First-principles data

DFT (r2SCAN) run on orthorhombic ClIn (Cmcm, orthorhombic) finished: distance from chlorine to the furthest atom in its first coordination sphere = 3.151 Å
hybrid DFT (HSE06) run on orthorhombic Ge₃Ti₂Zn (Amm2, orthorhombic) finished: bulk modulus B_0 = 122 GPa
DFT (LDA) run on tetragonal Cu₂RhSc (P4/mmm, tetragonal) finished: DOS near E_F (about ±0.2 eV) = 0.177 states/eV per atom, average v_F = 5.037 10⁵ m/s
PET-OMat-S (machine-learned potential) run on cubic PbRu (Pm3̄m, cubic), on the lattice of RuSn (remark: without LO-TO splitting) finished: highest optical phonon frequency at Γ = 170 1/cm
DFT (r2SCAN) run on rhombohedral InN₄Sc₂Y (R3m, rhombohedral) (remark: doubtful) finished: lattice contribution to the c-axis thermal conductivity at room temperature = 5.786 W m⁻¹ K⁻¹
DFT (PBEsol) run on Cu7Al (Fm-3m), on the lattice of Rh7Al finished: minimum optical phonon frequency ω_min at the Γ point (imaginary modes negative) = 83.44 1/cm
DFT (LDA) run on tetragonal Ni₈Re (I4/mmm, tetragonal) finished: DOS near E_F (about ±0.2 eV) = 1.158 states/eV per atom
optB86b-vdW run on Sr2RuZnO6 (I4/m) (remark: doubtful: it includes the strain energy of another functional's geometry) finished: E_form = -2.10 eV per atom
hybrid DFT (HSE06) run on monoclinic Ag₃NiPd (P2/m, monoclinic), at 16 GPa (remark: doubtful) finished: average volume per atom = 14.4 Å³/atom
MACE-MPA-0 (machine-learned potential) run on monoclinic CaMgO₆WY (Cm, monoclinic) finished: average volume per atom = 13.0 Å³/atom
DFT (r2SCAN) run on orthorhombic Lu₂PRu (Amm2, orthorhombic), on the lattice of La2RuP finished: DOS near E_F (about ±0.2 eV) = 0.609 states/eV per atom, average v_F = 3.377 10⁵ m/s, polarization-averaged intraband plasma energy = 2.982 eV, orientation-averaged ρλ product = 21.90 10⁻¹⁶ Ω m²
TM run on monoclinic Co₇NiTi₄ (P2/m, monoclinic) (remark: doubtful: it includes the strain energy of another functional's geometry) finished: ΔH_mix relative to TiCo₂ (Fd3̄m) and TiNi₂ (Fd3̄m) = 4.321 meV per atom